the Σ61 (954)[-111] symmetric tilt grain boundary in bcc Mo was studied in PBEsol (remark: the same calculation in r2SCAN missed its lab check), where its GB energy equals 1.459 J/m2.
Within r2SCAN+rVV10, polar orthorhombic (Pca21) HfO2 with Gd on 3.12% of the cation sites and Nb on 3.12% of the cation sites (zero external stress, random alloy modelled by one Hf30GdNbO64 SQS) is found to have an effective coordination number of O of 3.4 and a mean bond length at O sites of 2.129 Å.